Calculated properties

Within r2SCAN meta-GGA, ζ-V$_{4}$C$_{3}$ is found to have an imaginary part of the interband dielectric function at 3 eV of 18 and an imaginary part of the interband dielectric function at 5 eV of 9.6.

Ca$_{2}$Pd$_{2}$Al (Fdd2) was studied in r2SCAN meta-GGA, where its absorption cross section per unit volume of a small sphere in water from 400 to 700 nm equals 34 μm²/μm³ and its absorption cross section per unit volume of a small sphere in water from 700 to 1350 nm equals 4.6 μm²/μm³.

Within r2SCAN meta-GGA, Na$_{4}$CuAuP$_{2}$ (C2/m) is found to have a mean Na Bader volume of 9.9 Å^3, a mean Cu Bader volume of 20.2 Å^3, a mean Au Bader volume of 31.3 Å^3 and a mean P Bader volume of 35.3 Å^3.

Within r2SCAN+rVV10, B2 SrTe is found to have a V/N of 33.3 A^3/atom.